DFT results

ZrSeTe [P-3m1], chlorine on the selenium site, 1/8 substitution by PBE+D3(BJ) -> ΔE_sub -0.50 eV
Pb3ZrTi2O9 [P4mm], bismuth on the lead site (site 3 of 3), 1/6 substitution by PET-OMat-S (machine-learned potential) -> ΔE_sub 0.97 eV
BPS4 [I-4], Si substituting for B, 1 in 5 by PBE -> ΔE_sub 1.08 eV
SbSI [Pnma], Se substituting for I, 1 in 8 by PBE+D3(BJ) -> ΔE_sub 1.69 eV
SiGe [Imm2], As substituting for Ge, under -1% of biaxial strain in the (001) plane ({100} on the underlying tetragonal axes), 1 in 16 by PBE -> ΔE_sub 0.32 eV
SrHfP2 [R-3m], yttrium on the strontium site, 1/7 substitution by r2SCAN -> ΔE_sub -0.81 eV
beta-AgI [P63mc], Te substituting for I, 1 in 18 by PBEsol -> ΔE_sub 1.35 eV
RbCd4As3 [R-3m], phosphorus on the arsenic site (8-fold site), 1/12 substitution by MACE-MPA-0 (machine-learned potential) -> ΔE_sub 0.25 eV
GaBP2 [P3m1], silicon on the gallium site, 1/9 substitution by MACE-MPA-0+D3(BJ) (machine-learned potential) -> ΔE_sub -0.23 eV
β-Ge3N4 [P63/m], oxygen on the nitrogen site (site 2 of 2), 1/16 substitution by PBE+D3 (remark: doubtful: it includes the strain energy of another functional's geometry) -> ΔE_sub -0.81 eV
Ga4AlP5 [Cm], arsenic on the phosphorus site (site 4 of 5), 1/15 substitution by SCAN (remark: doubtful: it includes the strain energy of another functional's geometry) -> ΔE_sub 0.30 eV
YTaW4 [F-43m], molybdenum on the tantalum site, 1/4 substitution by PBEsol -> ΔE_sub 0.89 eV
SnSi2O6 [C2], bismuth on the tin site, 1/4 substitution by PET-OMat-S (machine-learned potential) -> ΔE_sub 2.32 eV
cubic antiperovskite Ca3NSb, tellurium on the antimony site, 1/7 substitution by MACE-MPA-0 (machine-learned potential) -> ΔE_sub -0.45 eV
Bi4Sb2STe8 [P-1], tin on the bismuth site (next to 2 S and 4 Te), 1/8 substitution by MACE-MPA-0 (machine-learned potential) (remark: doubtful: it includes the strain energy of another functional's geometry) -> ΔE_sub 0.05 eV
Zr4WC5 [R-3m], tantalum on the zirconium site (site 1 of 2), 1/16 substitution by r2SCAN (remark: doubtful: it includes the strain energy of another functional's geometry) -> ΔE_sub 0.47 eV
InGaAsSb [P3m1], silicon on the gallium site, 1/9 substitution by PBE -> ΔE_sub 1.22 eV
Te [P3121], iodine at a substitutional site, 1/27 substitution by WC (remark: doubtful: it includes the strain energy of another functional's geometry) -> ΔE_sub -0.02 eV
InGa4AlP6 [P3m1], Fe substituting for Ga (site 1 of 4), 1 in 12 by r2SCAN -> ΔE_sub 1.53 eV
AgAl [P2/m], Zn substituting for Ag (next to 10 Ag and 2 Al), 1 in 16 by PET-MAD-S 1.6 (machine-learned potential) -> ΔE_sub -0.02 eV
InAl2N3 [P63mc], C substituting for N (next to 1 Al and 3 In), 1 in 18 by MACE-MPA-0 (machine-learned potential) -> ΔE_sub 2.81 eV
Ga2BP3 [Pm], germanium on the gallium site (site 4 of 4), 1/8 substitution by PBE (remark: doubtful) -> ΔE_sub 1.27 eV
CdZn2S2Se [P3m1], aluminum on the cadmium site, 1/4 substitution by SevenNet-l3i5 (machine-learned potential) -> ΔE_sub -1.08 eV
ThCr2Si2-type BaPd2As2 [I4/mmm], Y substituting for Ba, 1 in 5 by r2SCAN+rVV10 (remark: doubtful: it includes the strain energy of another functional's geometry) -> ΔE_sub -0.13 eV
B20 CoSi [P213], Zn substituting for Si, 1 in 16 by PET-OMat-S+D3(BJ) (machine-learned potential) -> ΔE_sub 1.25 eV
TiMoN2 [P-6], tungsten on the molybdenum site (site 1 of 3), 1/9 substitution by SevenNet-l3i5 (machine-learned potential) -> ΔE_sub 0.22 eV
Si2N2O [Cmc21], aluminum on the silicon site, 1/12 substitution by PBE -> ΔE_sub 1.67 eV
A15 V3Al, lead on the aluminum site, 1/8 substitution by TPSS (remark: doubtful: it includes the strain energy of another functional's geometry) -> ΔE_sub 1.42 eV
Mg2SnSiN4 [I-4], Sb substituting for Si, under +3% of biaxial strain in the (001) plane, 1 in 4 by PET-OMat-S (machine-learned potential) -> ΔE_sub 4.31 eV
ScAlN2 [R-3m], oxygen on the nitrogen site, 1/14 substitution by PBE (remark: doubtful) -> ΔE_sub -2.42 eV
BaAl4 [I4/mmm], gallium on the aluminum site (5-fold site), +1.5% (001) epitaxial strain, dopant fraction 1/20 by PBE (remark: doubtful: it includes the strain energy of another functional's geometry) -> ΔE_sub -0.33 eV
B2AlAsSb2 [P3m1], tin on the antimony site (4-fold site), 1/8 substitution by MACE-MPA-0 (machine-learned potential) -> ΔE_sub 0.36 eV